rev-vdW-DF2//r²SCAN+rVV10 run on methylated amorphous SiO2 (a model of SiOCH), with 2.8 Si-CH3 and 1.4 OH per nm², carrying the product of O-H* + Mo(PhEt)2 → O-Mo(PhEt)(PhEt·H)*, reaction Mo(PhEt)(PhEt·H)* + H2 → MoH(PhEt)(PhEt·H)* + H* (with that H on an atom that held the fragment), 1.45 nm² cell (remark: not checked against measurements; a lower path may exist; one patch of a glass that a learned potential made; the precursor's own reaction is doubtful; the slab may have a lower form) finished: Ea from the adsorbed state = 1.12 eV, transition-state level, with the zero of energy at the separated reactants = 1.04 eV
r²SCAN+rVV10 run on bare (100) face of TiN, reaction [CH3O3S]* + MoCl5 → Cl* + [CH3O3S]MoCl4* at a full inhibitor layer of methanesulfonic acid (bound by MeSO3H → CH3SO3* + ½ H2; 5.6 per nm²), A = 1.78 nm² per cell (remark: not checked against measurements; from a constrained structure, not a true saddle; the adsorbed precursor is ionized, so this holds only at about one per cell) finished: Ea from the adsorbed state = 4.41 eV
HSE06-D3(BJ)//r²SCAN+rVV10 run on bare amorphous HfO2, reaction Ru(PhEt)(Et-chd) → Ru(PhEt)* + Et-chd (Ru(PhEt)(Et-chd) = (1-ethyl-1,4-cyclohexadiene)(ethylbenzene)ruthenium), 1.19 nm² cell (remark: r2SCAN+rVV10 missed its lab check on barriers; a lower path may exist; crowded by its periodic images; one patch of a glass that a learned potential made) finished: Ea from the adsorbed state = 1.47 eV, transition-state level, with the zero of energy at the separated reactants = -0.50 eV
HSE06-D3(BJ)//r²SCAN+rVV10 run on amorphous Si3N4 with 4.3 NH2 and 4.3 NH per nm², carrying the product of RuCpEt(CO)2 → RuC9H10O2* (with new covalent bonds), reaction Ru(C5H5)Et(CO)2* + H2 → RuH(C5H5)(CO)2* + C2H6, 1.16 nm² cell (remark: not checked against measurements; a higher saddle may lie on the way; an approximate top, which may be no true saddle; its edge-sharing tetrahedra may be unusually reactive; one patch of a glass that a learned potential made; the adsorbed and transition states count from slightly different forms of the surface; the reference surface relaxed to a lower form; the slab has a lower form) finished: Ea from the adsorbed state = 1.90 eV